Calculated properties

Cs1 Na2 S4 Ta1 (space group I-42m)
functional: MACE-MPA-0 (machine-learned potential)
bulk elastic modulus: 21 GPa